Calculated properties

At the HSE06 level, rhombohedral TaTi<sub>3</sub>V<sub>6</sub>Cu<sub>2</sub> (space group R3m, #160) shows a theoretical E<sub>gap</sub> of 0.00 eV.

According to LDA, monoclinic ordered Ta<sub>0.5</sub>Nb<sub>0.5</sub>MoSe<sub>4</sub> (space group Cm, #8) has a density of states within about 0.4 eV of the Fermi energy of 0.569 states/eV per atom.

At the r2SCAN level, an In dopant on a Cd site (In<sub>Cd</sub>) (site 2 of 2) in monoclinic CdZn<sub>2</sub>S<sub>3</sub> (space group Cm, #8) (1 in every 6 substituted) (remark: doubtful: the moment doesn't fit the electron count, so bands are partly filled on this k-mesh) shows a net magnetic moment of the simulation cell (spin only) of 0.750 μB and a largest single-site spin moment (m<sub>max</sub>) of 0.179 μB.

According to PET-OMat-S (machine-learned potential), a P dopant on a S site (P<sub>S</sub>) in trigonal plutonium(III) oxysulfide (Pu<sub>2</sub>O<sub>2</sub>S) (space group P-3m1, #164) (1 in every 6 substituted) has a substitution energy of 1.28 eV.

At the LDA level, tetragonal RuAl<sub>2</sub> (space group I4/mmm, #139) shows an E<sub>f</sub> of -0.69 eV/atom.

At the r2SCAN level, a Ca dopant on a Mg site (Ca<sub>Mg</sub>) in tetragonal Ba<sub>2</sub>MgAg<sub>7</sub> (space group P-4m2, #115) (1 in every 4 substituted) shows an a-axis length of 4.598 Å, a c lattice constant of 12.04 Å, an average distance from the dopant site to its 8 nearest neighbors of 3.126 Å and a change in cell volume per atom of 1.159 %.

According to HSE06+D3(BJ), a Sc dopant on a Ga site (Sc<sub>Ga</sub>) in β-gallium(II) sulfide (space group P6<sub>3</sub>/mmc, #194) (1 in every 16 substituted) has a theoretical widest band gap in the vicinity of the Fermi level of 2.144 eV and a theoretical energy gap between occupied and unoccupied states of 2.144 eV. Experiment gives undoped GaS (P63/mmc) a band gap of 2.5 eV.

According to r2SCAN, a neutral P vacancy (V<sub>P</sub>) (site 2 of 3) in rhombohedral ordered GaP<sub>0.625</sub>Sb<sub>0.375</sub> (space group R3, #146) (vs. pure elements, 32 atoms/cell) has an energy of formation of 1.57 eV.

According to r2SCAN, the monoclinic Ba<sub>3</sub>Pd<sub>2</sub>Cu<sub>2</sub> (010) surface (space group C2/m, #12) (6.6 Å thick layer) has a surface formation energy of 0.76 J/m^2.

At the r²SCAN+SOC level, the tetragonal BaAg<sub>2</sub>Al<sub>2</sub> (100) surface (space group P4/nmm, #129) (6.9 Å thick layer) shows a work function of 3.16 eV.

At the r2SCAN level, a neutral P vacancy (V<sub>P</sub>) (next to 3 Hf and 6 Os) in trigonal HfOsP (space group P31m, #157) (supercell of 27 atoms) shows an average outward displacement of the defect's nearest neighbors of -0.055 Å and a largest displacement of a host atom of 0.476 Å.

According to PET-MAD-S 1.6 (machine-learned potential), orthorhombic ordered In<sub>0.8</sub>Al<sub>0.2</sub>As<sub>0.4</sub>Sb<sub>0.6</sub> (space group Imm2, #44) has a lowest ω<sub>opt</sub>(Γ) (< 0 if imaginary) of 36.94 cm-1.

At the r2SCAN level, a Cu dopant on a Pt site (Cu<sub>Pt</sub>) (site 2 of 3) in tetragonal Sr<sub>2</sub>Pt<sub>4</sub>Zn<sub>3</sub>Al (space group P-4m2, #115) (Cu doping level: 5%) shows an a-axis length of 4.270 Å, a c lattice constant of 10.63 Å, an average distance from the dopant site to its 4 nearest neighbors of 2.507 Å and a change in cell volume per atom of -0.020 %.

According to r²SCAN+rVV10, the rhombohedral ordered PbS<sub>0.5</sub>Se<sub>0.25</sub>Te<sub>0.25</sub> (10-10) surface (space group R-3m, #166) (5.0 Å thick layer) has a VBM depth below vacuum of 4.99 eV.

According to SCAN+rVV10, Ti8AgPdZn2 (space group I4/mmm) has an E<sub>f</sub> of -0.27 eV/atom.

At the vdW-DF3-opt2 level, the trigonal RhAuSn<sub>2</sub> (11-20) surface (space group P-3m1, #164) (10.4 Å thick layer) shows a work function of 4.76 eV.

At the LDA level, a neutral Pt-on-Bi antisite (Pt<sub>Bi</sub>) in cubic PtBiSb (space group P2<sub>1</sub>3, #198) (supercell of 24 atoms) shows a density of states within about 0.4 eV of the Fermi energy of 0.337 states/eV per atom.

According to r2SCAN, the (110) surface of Fe4Rh5Zn (space group P4/mmm) (8.4 Å film) has a total magnetic moment per atom of 1.79 μB per atom.

At the r2SCAN level, tetragonal Fe<sub>5</sub>Pt<sub>4</sub> (space group I4/mmm, #139) shows a density of states within about 0.4 eV of the Fermi energy of 0.731 states/eV per atom, a spin polarization ratio near the Fermi energy of -62.14 % and a largest single-site spin moment (m<sub>max</sub>) of 3.103 μB.

At the r²SCAN+SOC level, a Cd dopant on an Au site (Cd<sub>Au</sub>) (site 1 of 3) in orthorhombic Sr<sub>2</sub>MgAu<sub>4</sub>In<sub>3</sub> (space group C222, #21) (1 in every 12 substituted) (remark: doubtful: it includes the strain energy of another functional's geometry) shows a substitution energy of 0.47 eV.

According to HSE06, monoclinic ordered B<sub>2</sub>CSe<sub>0.75</sub>S<sub>0.25</sub> (space group C2, #5) has an E<sub>f</sub> of -0.03 eV/atom.

At the r2SCAN level, Mg2HgSeSTe (space group Cm) shows an E<sub>f</sub> of -1.00 eV/atom.

According to r2SCAN, triclinic Cs<sub>3</sub>Li<sub>3</sub>Fe<sub>3</sub>AsS<sub>5</sub> (space group P-1, #2) (two solute atoms near each other) has a net magnetic moment of the simulation cell (spin only) of 22 μB, a largest single-site spin moment (m<sub>max</sub>) of 3.394 μB and an energy change ΔE on forming the pair from isolated defects of -0.498 eV.

At the vdW-DF-C09 level, monoclinic Cs<sub>2</sub>CaZn<sub>2</sub>Se<sub>2</sub>S<sub>2</sub> (space group C2/m, #12) shows a cell volume per atom of 26.3 Å^3/atom.